## Pd2YSi(10-10) surface (P63/mmc), 11.0 Å film
r2SCAN meta-GGA results
average nearest-neighbor distance: 2.588 Å
slab thickness between the outermost nuclei: 9.617 Å
smallest interatomic separation: 2.475 Å

## Mg5CaP4(11-20) surface (P-3m1), 8.4 Å film
HSE06 hybrid DFT results
electron affinity: 2.80 eV

## K2AgAuTe2 (P-6m2)
MACE-MPA-0 (machine-learned potential) results
enthalpy of formation: -0.69 eV per atom

## D019 WIr3 (P63/mmc), Ag substituting for Ir, 1 in 18
r2SCAN meta-GGA results
DOS within ~0.4 eV of E_F: 0.566 states/eV per atom